crystal	system	method	remark	result
Ti-doped tetragonal ZrO2 (P42/nmc) with 6.25% of the cation sites substituted	polar-phase (001) in-plane lattice, ε_∥ = -2%, this phase in its lowest-energy epitaxial orientation, single quasirandom Zr30Ti2O64 supercell	r²SCAN+rVV10	this method missed its lab check	one third of the trace of the static dielectric tensor at fixed strain 41.4; zero-frequency relative permittivity along the film normal at constant strain, with the tetrad axis parallel to the normal 18.6; smallest principal component of the clamped static dielectric tensor 18.6; intermediate principal static κ at fixed strain 48.1; largest principal low-frequency dielectric constant, clamped (fixed strain) 57.6
perovskite compound SrTiO3	(001) film at +2% biaxial strain, space group Ima2, pseudocubic axes a ≤ b, single domain at 0 K and fixed strain	r²SCAN+rVV10 with PBEsol's Born charges and ε∞	this method missed its lab check; the cell is polar, so this may be a frozen ferroelectric's response; omits the quantum motion that keeps real SrTiO3 non-polar	mean static relative permittivity 77.0; static out-of-plane permittivity 96.6; static dielectric tensor component ε_aa 67.2; static dielectric constant along b 67.2; static dielectric tensor component ε_cc 96.6